Simulation summary

## Na₄PmTe₈Tm₃ (R3̄m)
r2SCAN+rVV10 results
m_e* (DOS): 1.1 mₑ
conduction band effective density of states N_c at 300 K: 2.9e+19 per cm³
gap to the next-higher conduction band: 0.00 eV
hole effective mass: 0.51 mₑ
valence band DOS mass: 1.1 mₑ
hole effective density of states (Nv) at 300 K: 2.7e+19 per cm³

## Ni2Mn3W(PO4)6 (P1)
r2SCAN+U results
m_e* (DOS): 2.4 mₑ
conduction band effective density of states N_c at 300 K: 9.3e+19 per cm³
energy separation to the next conduction band of the same spin: 0.36 eV
spin splitting between the conduction band edges: 0.83 eV
hole effective mass: 19 mₑ
valence band DOS mass: 8.9 mₑ

## Ag₂S₆TaV₂ (P1̄)
r2SCAN meta-GGA results
m_e* (DOS): 4.4 mₑ
conduction band effective density of states N_c at 300 K: 2.3e+20 per cm³
energy separation to the next conduction band of the same spin: 0.02 eV
hole effective mass: 1.8 mₑ
valence band DOS mass: 1.7 mₑ
hole effective density of states (Nv) at 300 K: 5.7e+19 per cm³

## NaSi3As3 (Pbam)
r2SCAN meta-GGA results
m_e* (DOS): 1.8 mₑ
conduction band effective density of states N_c at 300 K: 6e+19 per cm³
gap to the next-higher conduction band: 0.00 eV
hole effective mass: 1.3 mₑ
valence band DOS mass: 2.4 mₑ
hole effective density of states (Nv) at 300 K: 9.5e+19 per cm³

## Ca3BiP (R-3c)
r2SCAN+rVV10 results
m_e* (DOS): 0.15 mₑ
conduction band effective density of states N_c at 300 K: 1.5e+18 per cm³
gap to the next-higher conduction band: 0.07 eV
hole effective mass: 0.28 mₑ
valence band DOS mass: 0.35 mₑ
hole effective density of states (Nv) at 300 K: 5.2e+18 per cm³

## Cl₆CuIRb (C2)
r2SCAN+rVV10 results
m_e* (DOS): 9.8 mₑ
conduction band effective density of states N_c at 300 K: 7.7e+20 per cm³
energy separation to the next conduction band of the same spin: 0.78 eV
hole effective mass: 15 mₑ
valence band DOS mass: 11 mₑ
hole effective density of states (Nv) at 300 K: 9.1e+20 per cm³

## BaS₃Sn (Pnma)
r2SCAN+rVV10 results
m_e* (DOS): 1.6 mₑ
conduction band effective density of states N_c at 300 K: 4.9e+19 per cm³
gap to the next-higher conduction band: 0.00 eV
hole effective mass: 1.2 mₑ
valence band DOS mass: 2.8 mₑ
hole effective density of states (Nv) at 300 K: 1.2e+20 per cm³

## Ca3CdF8 (Pm-3m)
r2SCAN meta-GGA results
m_e* (DOS): 0.59 mₑ
conduction band effective density of states N_c at 300 K: 1.1e+19 per cm³
gap to the next-higher conduction band: 2.51 eV
hole effective mass: 2.8 mₑ
valence band DOS mass: 6.0 mₑ
hole effective density of states (Nv) at 300 K: 3.7e+20 per cm³